Computed values

Within PET-OMAD-S (machine-learned potential), Ta$_2$V$_3$W (R$\bar{3}$m) (under biaxial strain of +1% in the (11$\bar{2}$0) plane) is found to have a strain energy per atom of 2.415 meV/atom and an average in-plane normal stress (+ tensile, − compressive) of 2.504 GPa. Within PET-OMat-S (machine-learned potential), CoPtSi (P4/nmm) (uniaxially strained by -0.75% along [001]) is found to have a strain energy per atom of 0.516 meV/atom and a stress along the uniaxial loading direction (positive for tension) of -1.743 GPa. Zr$_2$Zn$_3$Al$_3$ (Pmmm) (under biaxial strain of +0.75% in the (100) plane) was studied in PET-MAD-S 1.6 (machine-learned potential), where its strain energy per atom equals 0.979 meV/atom and its average in-plane normal stress (+ tensile, − compressive) equals 1.211 GPa. Within r2SCAN meta-GGA, In$_2$AgAu$_3$Sn$_3$ (P3m1) ([11$\bar{2}$0], [0001] shear strain component = +4.5%) is found to have a strain energy per atom of 2.017 meV/atom and a σ$_{shear}$ of 0.716 GPa. Within PET-OMat-S (machine-learned potential), CaLa$_2$Ag$_6$ (P6/mmm) (uniaxially strained by -1.6% along [11$\bar{2}$0]) is found to have a strain energy per atom of 0.901 meV/atom and a stress along the uniaxial loading direction (positive for tension) of -0.686 GPa. LuScTa2O8 (P2) (+0.75% biaxial strain in the (100) plane) was studied in DFT (PBEsol), where its strain energy per atom equals 0.645 meV/atom and its average in-plane normal stress (+ tensile, − compressive) equals 1.390 GPa. Within PET-OMAD-S (machine-learned potential), WC (P4/nmm) (under biaxial strain of +2.25% in the (100) plane, other dimensions fixed) is found to have a strain energy per atom of 25.77 meV/atom and an average in-plane normal stress (+ tensile, − compressive) of 16.81 GPa. Within DFT (PBEsol), MnGaGe (P4/nmm) (under biaxial strain of +1.2% in the (001) plane) is found to have a strain energy per atom of 3.307 meV/atom and an average in-plane normal stress (+ tensile, − compressive) of 2.985 GPa. Ce$_2$AsCl$_2$I (P4mm) (uniaxially strained by +1% along [001]) was studied in PET-OMat-S (machine-learned potential), where its strain energy per atom equals 0.702 meV/atom and its stress along the uniaxial loading direction (positive for tension) equals 0.793 GPa. YMn3Ga9 (C2/m, #12) (-1.5% axial strain in the [001] direction) was studied in r2SCAN meta-GGA (remark: doubtful), where its strain energy per atom equals 1.091 meV/atom and its stress along the uniaxial loading direction (positive for tension) equals -1.552 GPa. BaMgAg$_2$Al (I$\bar{4}$m2) (uniaxially strained by +1% along [110]) was studied in MACE-MPA-0 (machine-learned potential), where its strain energy per atom equals 0.224 meV/atom and its stress along the uniaxial loading direction (positive for tension) equals 0.278 GPa. N (R-3c) (+3.6% shear strain between [1-100] and [11-20]) was studied in rev-vdW-DF2, where its strain energy per atom equals 0.136 meV/atom and its σ$_{shear}$ equals 0.053 GPa.